First-principles data

r²SCAN run on monoclinic magnesium zinc oxide (MgZn7O8) (Cm), V_{O}^{×}, site 4b at 0.44 0.25 0.5, O-rich finished: E_f = 4.11 eV
HSE run on copper oxide (Cu2O), interstitial C (C_{i}) diffusion, cuprite, neutral (remark: In r2SCAN the search met a form with two or more host atoms on other elements' sites, 1.3 eV under the path's top; In earlier runs, with structures that HSE06 relaxed itself, its barrier was 2.17 eV, so r2SCAN's may not suit this or the later methods; this method missed its lab check) finished: migration barrier in all three dimensions = 2.05 eV
r2SCAN+rVV10 with HSE06 band edges run on monoclinic In2Te2Se (Cc), N_{Te}, site 4a at 0.15 0.28 0.9 (remark: further charges may be stable) finished: free-to-bound emission linewidth at room temperature (electron capture in charge state 0) = 0.31 eV
r2SCAN+rVV10 with HSE06 band edges run on Cd4TeSeS2 (I-42m), F on Se's site finished: photoluminescence linewidth at room temperature for recombination of a valence-band hole with the defect in charge state -1 = 0.38 eV
DD-RSH-CAM run on alpha-PbO (P4/nmm), C_{O} (remark: further charges may be stable) finished: trap level Et − Ev (+4/+3) = 0.49 eV, trap depth Ec − Et (+4/+3) = 1.88 eV, trap level Et − Ev (+3/+2) = 1.19 eV, trap depth Ec − Et (+3/+2) = 1.18 eV, trap level Et − Ev (+2/−1) = 1.64 eV, trap depth Ec − Et (+2/−1) = 0.73 eV
r2SCAN with HSE06 band edges run on monoclinic barium bismuth oxide (Ba2Bi2O5) (P2_1/c), Sn_{Bi} finished: trap level Et − Ev (+1/−1) = 1.85 eV, trap depth Ec − Et (+1/−1) = 1.09 eV
HSE run on Sc4C3 (I-43d), (100) surface, ending in half a plane of C over 2 Sc, from the bulk band edges finished: conduction band minimum below the vacuum level = 2.18 eV
r2SCAN+rVV10 with HSE06 band edges run on orthorhombic GaTeCl (Pnnm), Te_{Cl} finished: N_unpaired (q = +2) = 1, N_unpaired (q = +1) = 0.00, N_unpaired (q = 0) = 1, N_unpaired (q = -1) = 0.00
r2SCAN+rVV10 with HSE06 band edges run on orthorhombic cesium erbium zinc selenide (CsErZnSe3) (Cmcm), Zn_{Er}, in the growth that favours it most finished: formation energy with the Fermi level at midgap = 0.47 eV
r2SCAN+rVV10 run on monoclinic NaGa(NH2)4(010) surface (P2_1/c), 2 H (out of N6H4) termination above N (out of NaGaNH2), 2 H, H, NaGaH2 (out of NaGaNH2), H, N6H2 (out of N6H4), H and NaGaNH2 finished: energy of occupied surface states above the valence band maximum = 0.85 eV, half the trace of the surface stress tensor (tensile positive) = 0.1 N/m
r²SCAN run on monoclinic yttrium zirconium nitride (Y5ZrN6) (C2/m) finished: nearest-neighbour Zr–N distance = 2.32 Å, nearest-neighbour Y–N distance = 2.40 Å
r²SCAN run on Sc0.233Y0.767Si (Cmcm), random substitutional alloy finished: cell volume per atom = 20.9 Å^3/atom
HSE run on cubic BAs, Be_{B} finished: net spin moment at charge -1 = 0 Bohr magnetons
r²SCAN run on Mg0.5Zn0.5SiN2 (Pna2_1), random substitutional alloy finished: E_form = -1.17 eV per atom
r2SCAN with HSE06 band edges run on rhombohedral B6P (R-3m), Ge_{P}, in the growth that favours it most finished: E_f(q = +1, EF = E_VBM) = 1.61 eV, E_f(q = 0, EF = E_VBM) = 0.99 eV, E_f(q = -1, EF = E_VBM) = 1.86 eV
r²SCAN run on rhombohedral gadolinium oxide (Gd7O12) (R-3), V_{O}^{×}, site 18f at 0.04 0.22 0.4, O-rich finished: E_f = 0.18 eV
r²SCAN run on monoclinic intermetallic La2MgCo(100) surface (C2/m), Mg termination above La finished: half the trace of the surface stress tensor (tensile positive) = 0.0 N/m
HSE run on Na2SnO3 (C2/c), (001) surface, ending in half a plane of Na over 3 O, from the bulk band edges finished: conduction band minimum below the vacuum level = -0.83 eV
r²SCAN run on tetragonal InGeSbO6(110) surface (P4_2nm), 2 O termination above O, from the bulk band edges finished: conduction band minimum below the vacuum level = 6.51 eV
HSE run on monoclinic YPS4 (P2_1/c) finished: calculated electronic band gap of a single layer = 3.38 eV
r2SCAN with HSE06 band edges run on tetragonal magnesium zinc selenide (MgZn3Se4) (I-42m), Se_{i} finished: no-phonon line energy for electron trapping by the defect in charge state +1 = 2.29 eV, Franck–Condon shift for electron capture at charge +1 = 0.31 eV, mean energy of the phonons coupled to electron capture by a center of charge +1 = 26 meV, lower bound on the Huang–Rhys factor S for electron capture in charge state +1 = 11.8, classical electron capture barrier for charge state +1 = 3.20 eV, emission peak energy for radiative electron capture in charge state +1 = 1.98 eV
HSE run on monoclinic copper fluoride (CuF3) (C2/m) finished: calculated electronic band gap of a single layer = 3.82 eV
r²SCAN run on hexagonal manganese niobium sulfide (MnNb3S6) (P6_322), (0001) face, 3 S termination above 3 Nb finished: work function φ = 6.10 eV
r²SCAN run on Mn2AlC (P63/mmc), (10-10) surface, ending in Al (out of Mn2Al) over 2 Mn (out of Mn2Al) and 2 C finished: work function φ = 4.44 eV